According to r2SCAN+rVV10, one He atom in amorphous phase of HfAl2O5 (TS geometry, bottleneck site of one supercell, within a ring formed by 4 Al, 2 Hf and 6 O atoms, centred 1.55 Å from the closest atom of the undistorted network, shortest contact He···O = 2.06 Å) (remark: a learned potential made the glass) has a Bader charge on He of -0.04 e, a max. atomic displ. (host atoms) of 0.51 Å and a strain energy E_strain of the host glass of 0.42 eV.
According to r2SCAN+rVV10, one He atom in densified SiO2 glass (saddle-point configuration at one amorphous cell's Si8O8 ring bottleneck, nearest atom 1.93 Å from the center in the gas-free matrix, minimum penetrant–matrix distance He–O 2.23 Å) (remark: the glass is a bond-switching model) has a Bader charge on He of -0.02 e, a max. atomic displ. (host atoms) of 0.37 Å and a strain energy E_strain of the host glass of 0.17 eV.
At the r²SCAN level, (0001) intrinsic stacking fault of type I2 with an He interstitial in rhenium (space group P63/mmc) shows a helium Bader net charge at the most energetically favourable site within the fault of -0.12 e, a shortest interatomic distance from He at its lowest-energy position in the fault of 1.998 Å, a helium Bader net charge away from the fault (bulk-like site) of -0.14 e, a shortest bond length of He in the bulk-like region away from the fault of 1.811 Å and a relaxation volume Ω_rel in the bulk-like region distant from the fault of 5.5 Å3.
According to r2SCAN+rVV10, one He atom in amorphous phase of Zr2Al2O7 (at one cell's bottleneck, in a ring of 2 Al, 2 Zr and 4 O atoms, centred 1.59 Å from the nearest atom of the undisturbed glass, closest contact He to Al 1.74 Å, at the transition state) (remark: a learned potential made the glass; bonds of the glass change) has a Bader charge on He of -0.06 e, a max. atomic displ. (host atoms) of 0.55 Å and a strain energy E_strain of the host glass of 0.82 eV.
According to r2SCAN (VASP), interstitial He at the coherent twin boundary on (111) in GaAs (space group F-43m) (a rotation twin, charge 0) has a helium Bader net charge at the most energetically favourable site within the fault of -0.1 e, a minimum He–Ga separation for the most stable site within the fault of 2.612 Å, a helium Bader net charge away from the fault (bulk-like site) of -0.1 e, a shortest He–Ga bond length far from the fault of 2.504 Å and a relaxation volume Ω_rel in the bulk-like region distant from the fault of 4.3 Å3.
At the r2SCAN+rVV10 level, one He atom in amorphous sp² network of BN (at rest in the deepest energy well of a single cell, centered 2.9 Å from the closest atom of the undisturbed matrix, with a closest contact of 2.90 Å between He and B) (remark: the glass is a bond-switching model) shows a Bader charge on He of -0.02 e, a max. atomic displ. (host atoms) of 0.02 Å and a strain energy E_strain of the host glass of 0.00 eV.
According to r2SCAN+rVV10, one He atom in amorphous phase of HfSiO4 (at rest in the deepest energy well of a single cell, centered 3.04 Å from the closest atom of the undisturbed matrix, with a closest contact of 3.04 Å between He and O) (remark: a learned potential made the glass) has a Bader charge on He of -0.01 e, a max. atomic displ. (host atoms) of 0.02 Å and a strain energy E_strain of the host glass of 0.00 eV.
At the r2SCAN+rVV10 level, one He atom in amorphous SiBCN with 8% H (modelled as Si28B24N54C8H10) (at one cell's bottleneck, in a ring of 3 Si, 4 B, 1 C and 6 N atoms, centred 1.46 Å from the nearest atom of the undisturbed glass, closest contact He to H 1.74 Å, at the transition state) (remark: the glass is a bond-switching model) shows a Bader charge on He of -0.03 e, a max. atomic displ. (host atoms) of 0.30 Å and a strain energy E_strain of the host glass of 0.07 eV.
According to r2SCAN+rVV10, one He atom in amorphous phase of Si2N2O (at rest in the deepest energy well of a single cell, centered 2.75 Å from the closest atom of the undisturbed matrix, with a closest contact of 2.76 Å between He and O) (remark: a learned potential made the glass) has a Bader charge on He of -0.02 e, a max. atomic displ. (host atoms) of 0.02 Å and a strain energy E_strain of the host glass of 0.00 eV.
According to r²SCAN, the He interstitial at the (10-10) IDB* inversion domain boundary in aluminium nitride (space group P63mc) (q = 0) has a helium Bader net charge at the most energetically favourable site within the fault of -0.10 e, a shortest interatomic distance from He at its lowest-energy position in the fault of 2.051 Å, a helium Bader net charge away from the fault (bulk-like site) of -0.11 e, a shortest bond length of He in the bulk-like region away from the fault of 1.994 Å and a relaxation volume Ω_rel in the bulk-like region distant from the fault of 3.2 Å3.
At the r2SCAN+rVV10 level, one He atom in amorphous phase of Ta2O5 (saddle-point configuration at one amorphous cell's Ta5O5 ring bottleneck, nearest atom 1.8 Å from the center in the gas-free matrix, minimum penetrant–matrix distance He–O 2.06 Å) (remark: a learned potential made the glass; the barrier is only a lower bound for its path) shows a Bader charge on He of -0.04 e, a max. atomic displ. (host atoms) of 0.30 Å and a strain energy E_strain of the host glass of 0.27 eV.
According to r2SCAN+rVV10, one He atom in a-SiC:H (42 at.% H, Si40C44H60) (transition state at the bottleneck of one cell, ring of 9 Si and 9 C atoms, centered 1.66 Å from the nearest atom of the unperturbed glass, shortest contact He–H 1.94 Å) (remark: the glass is a bond-switching model) has a Bader charge on He of -0.04 e, a max. atomic displ. (host atoms) of 0.40 Å and a strain energy E_strain of the host glass of 0.12 eV.
According to r2SCAN (VASP), He_i at a (110) anti-phase boundary (APB) in gallium(III) antimonide (space group F-43m) (q = 0) has a helium Bader net charge at the most energetically favourable site within the fault of -0.1 e, a minimum He–Ga separation for the most stable site within the fault of 2.656 Å, a helium Bader net charge away from the fault (bulk-like site) of -0.1 e, a shortest He–Ga bond length far from the fault of 2.690 Å and a relaxation volume Ω_rel in the bulk-like region distant from the fault of 3.8 Å3.
At the r2SCAN (VASP) level, He interstitial at the (111) intrinsic stacking fault in carbon (space group Fd-3m) (q = 0) shows a helium Bader net charge at the most energetically favourable site within the fault of -0.1 e, a minimum He–C separation for the most stable site within the fault of 1.699 Å, a helium Bader net charge away from the fault (bulk-like site) of -0.1 e, a shortest He–C bond length far from the fault of 1.599 Å and a relaxation volume Ω_rel in the bulk-like region distant from the fault of 4.2 Å3.
According to r²SCAN, interstitial He diffusion in tantalum mononitride (space group P-6m2) (highest saddle point along the three-dimensional migration path, He adjacent to 2 Ta and 3 N) has a Bader charge on He of -0.08 e and a volume of the He atom's Bader basin of 3.0 Å3.